A germanium–germanium defect pair (Ge_Zr–Ge_Zr) in m-ZrO2 (charge -1, spin 1/2, about C1 symmetry, nucleus: O with 1 Ge at 1.84 Å and 2 Zr at 2.07 to 2.15 Å, 1.84 Å from the atom with the most spin) was studied in PBEsol on HSE06 geometries (remark: this charge is never the stable one), where its isotropic ¹⁷O hyperfine coupling a equals -44.1 MHz, its axial ¹⁷O hyperfine coupling b (A∥ = a + 2b) equals -13.2 MHz, its quadrupole coupling eQVzz/h of ¹⁷O equals -3.53 MHz and its net spin on the atom (in its Voronoi cell) equals 0.082 electrons.
Within hybrid DFT (HSE06), interstitial indium near the interface between amorphous Al2O3 and the underlying amorphous InGa3Zn2O8 (5.7 Å into the amorphous InGa3Zn2O8 from interface 2, bonded to 6 O at charge +3, bonded to 1 In + 3 O at charge +1) (remark: one site in one model) is found to have a net spin moment (charge state +2) of 1 μB, a length of the In atom's shortest bond, to O (charge state +2) of 2.143 Å, an intrinsic atomic orbital (IAO) charge of the In atom (charge state +2) of 0.98 e and a largest Hirshfeld spin of one atom, on In (charge state +2) of 0.27 μB.
Sn on In's site near the interface of amorphous HfO2 on amorphous In3GaZn2O8 (6.3 Å into the amorphous In3GaZn2O8 from interface 2, at a site bonded to 5 O, Fermi level at the VBM of amorphous In3GaZn2O8, against grey Sn and tetragonal In) was studied in HISS (remark: one site in one model; a hybrid's energy for a metal is a doubtful reference; not checked against measurements), where its formation energy (charge +1) equals -2.49 eV.
the reaction HfH(cyclo[CCHCHCHCH])(NH)Cl* → Hf(cyclo[CCHCHCHCH])(NH)Cl* + H* on Hf/N-terminated HfN(100) was studied in r²SCAN+rVV10//rev-vdW-DF2 (remark: this method puts whole depositions too far uphill), where its reaction energy (each species adsorbed separately) equals 0.30 eV.
Within HSE06 on r²SCAN+rVV10 geometries, a Pca2_1 Hf0.5Zr0.5O2 (100) slab in vacuum (6 cation layers) (polar axis c, Hf and Zr in alternate planes, in-plane lattice relaxed, with areas as cut, bare, faces named by its polarization as cut) (remark: not checked against measurements; the film left that phase as it relaxed, and what it became depends on the search) is found to have an excess energy per surface area (mean of both faces, relative to the crystal) of 0.861 J/m² and an energy relative to the bulk monoclinic (P21/c) phase of 294.9 meV per cation.
an intermediate minimum on the potential energy surface for the gas-phase ligand exchange YCl3 + AlH(CH3)2 → YHCl2 + Al(CH3)2Cl (singlet, with both the old and the new bonds) was studied in PBE0-D3(BJ)//ωB97X-D3(BJ) (remark: not checked against measurements), where its enthalpy at 298 K relative to the separated reactants equals -157.4 kJ/mol.
Ca/Nb co-doped rocksalt GaN with 16.7% Ca and 8.33% Nb on the cation sites (stress-free, one quasi-random Ga36Ca8Nb4N48 cell) was studied in r²SCAN+rVV10, where its effective coordination number of Ga equals 4.4, its mean bond length of Ga equals 2.033 Å, its effective coordination number of Nb equals 4.8, its mean bond length of Nb equals 2.051 Å, its effective coordination number of Ca equals 5.7 and its mean bond length of Ca equals 2.418 Å.
the product complex of the gas-phase ligand exchange AlHF2 + AlH3 → AlH2F + AlH2F (singlet) was studied in ωB97X-D3(BJ), where its entropy at 298 K and 1 bar relative to the separated reactants equals -165.3 J/(mol K), its F-Al distance (additional bond between the two reactants) equals 1.83 Å, its F-Al Mayer bond order (additional bond between the two reactants) equals 0.57 and its total Hirshfeld charge on the first reactant's atoms equals -0.02 e.
An O atom (bonded to 3 In; 2.67 Å from the defect) at interstitial H (charge -1; as H on metal; nearest metals In at 1.9 Å, In at 2.0 Å, In at 3.0 Å, Zn at 3.5 Å and Zn at 3.6 Å) in a-InGaZnO (In:Ga:Zn = 2:1:3) was studied in LAK on r²SCAN geometries (remark: such values missed their lab check; a learned potential made the glass; usually not the lowest form at this charge; includes a lasting rearrangement of the glass), where its quadrupole coupling C_Q of ¹⁷O equals 4.83 MHz.
the product complex of the gas-phase abstraction Sc(N(CH3)2)3 + O → Sc(CH3NCH2)(N(CH3)2)2 + OH (triplet) was studied in ωB97M-V//ωB97X-D3(BJ) (remark: not checked against measurements), where its enthalpy at 298 K relative to the separated reactants equals -379.7 kJ/mol.
Within r²SCAN+rVV10, a 2D SnGeSSe sheet with the SnS prototype structure, Ge and Se on the upper face and Sn and S on the lower face (in a form that is relaxed from a start with the two planes slid opposite ways, and the metals close together between the chalcogens, on the polar form's lattice) (remark: not checked against measurements) is found to have an energy relative to the polar form of 96.81 meV per 4-atom cell.
Within PBEsol ΔSCF on HSE06+D3(BJ) geometries, an O atom (bonded to 1 H at 0.97 Å and 3 Hf at 2.10 to 2.67 Å; bonded to the added H; 2.7 Å into the amorphous HfO2 from the interface) at interstitial H (charge +1; 1.7 Å into the amorphous HfO2 from the interface) in a stack of 1L WSe2 covered by amorphous HfO2 (remark: atoms' shifts narrowly missed their lab check; one small model of the interface; includes a wider rearrangement of the stack) is found to have a core-level O 1s binding-energy shift (relative to the mean line inside the amorphous HfO2 without the defect) of 1.68 eV, an initial-state part of the O 1s shift (relative to the mean line inside the amorphous HfO2 without the defect) of 1.01 eV and a final-state (screening) part of the O 1s shift (relative to the mean line inside the amorphous HfO2 without the defect) of 0.67 eV.